Simulation summary

Within optB86b-vdW on r2SCAN geometries, Sb diffusing by the vacancy mechanism in TiSi2 (Cmcm, #63) (on Si's site, paired with a vacancy of Si, axes a < c < b) (remark: the same calculation in r2SCAN missed its lab check) is found to have a diffusion activation energy at constant vacancy concentration of 0.30 eV.
Within r2SCAN+rVV10, an MFM capacitor at V = 0 (film: Pca21 Hf0.5Zr0.5O2 (001), both electrodes: TiN (111) with Ti termination) (8 cation planes thick, ordered alloy, rock-salt TiN strained to fit the film, single domain, polarization counted from cubic fluorite, with Sn in place of all the outermost cations at its top interface, polarized away from the top interface) (remark: not checked against measurements; an interface reacted; the film became distorted at an interface) is found to have an out-of-plane electric field in the film (negative when opposite to the polarization) of -11.0 MV/cm.
CCHCHCHCCC* → CCHCHCHC* + C2* on Al/Ru-terminated RuAl(110) was studied in RPBE//rev-vdW-DF2 (remark: not checked against measurements), where its energy change of the surface reaction, each species adsorbed on its own equals -0.12 eV.
S on N's site next to Ti on Al's site in wurtzite AlN (P63mc) (charge 0, spin 1, about C3v symmetry, nucleus: Al with 3 N at 1.85 to 1.87 Å and 1 S at 2.20 Å, 3.76 Å from the atom with the most spin, mean of 3 alike) was studied in DD-PBE0 on HSE06 geometries (remark: the isotropic part lacks core polarization), where its ²⁷Al isotropic hyperfine coupling constant equals 11.2 MHz and its b(²⁷Al) = (A_∥ − A_iso)/2 equals 1.09 MHz.
An N atom (in a molecule with no bond to the surface; bonded to C and Mo; one of 2 alike) of intact adsorbed Mo(NtBu)2(NMe2)2 on β-Si3N4(0001) slab terminated by 6.0 NH2 and 6.0 NH per square nanometer of surface (coverage 0.67 per nm²) was studied in r2SCAN+rVV10, where its N-C bond distance equals 1.44 Å, its N-Mo bond distance equals 1.75 Å and its height h above the top non-H atom of the adsorbate-free slab equals 5.5 Å.
The Mg-C pair (Mg_Si–C_i) in 4H-SiC (P63mc, #186) (on the quasi-cubic site of Si, net spin 0 μB at charge +2 and 1 μB at charge +1, in a metastable form at charge +1) was studied in DFT-HSE06 (remark: the same atoms are lower as another defect; such values missed their lab check), where its Franck–Condon relaxation energy in charge state +2 after a vertical transition from charge state +1 equals 0.55 eV, its Huang–Rhys factor S for relaxation in charge state +2 from the geometry of charge state +1 equals 10, its effective harmonic phonon energy of the q = +2 potential energy curve in the +2/+1 configuration coordinate diagram equals 49 meV, its Franck–Condon relaxation energy in charge state +1 after a vertical transition from charge state +2 equals 0.52 eV, its Huang–Rhys factor S for relaxation in charge state +1 from the geometry of charge state +2 equals 9.5 and its effective harmonic phonon energy of the q = +1 potential energy curve in the +2/+1 configuration coordinate diagram equals 49 meV.
gaseous Rh(O)H2 (name: dihydridooxorhodium) was studied in binary-encounter-Bethe (BEB) theory on G0W0 levels//ωB97X-D3(BJ) (remark: not checked against measurements), where its total ionization cross section at an incident electron energy of 70 eV equals 8.24 Å², its total ionization cross section at an incident electron energy of 100 eV equals 8.23 Å², its total ionization cross section at an incident electron energy of 200 eV equals 6.89 Å², its total ionization cross section at an incident electron energy of 500 eV equals 4.24 Å² and its total ionization cross section at an incident electron energy of 1000 eV equals 2.62 Å².
Within r2SCAN+rVV10, one Sn atom on suspended single-layer 1T-HfSe2 with a closest-spaced pair of V_Se, one per face (at the transition state for passing through) is found to have a perpendicular distance from the mid-plane of the sheet of 1.44 Å, a QTAIM charge of Sn of -0.57 e, a closest Sn–Hf distance of 2.77 Å and an energy penalty for distorting the sheet of 0.64 eV.